Computed values

Within AK13, InAl3PAs3 (Pmm2) is found to have a computed min. direct gap of 2.482 eV.